{"compound": "CaCd2As2", "space_group": "P-3m1", "system": "(11-20) surface, 6.7 Å film", "method": "MS2", "electron affinity [eV]": 4.13}
{"compound": "InGa2Al3Te6", "system": "sheet", "method": "r²SCAN", "remark": "doubtful", "electron affinity [eV]": 3.22}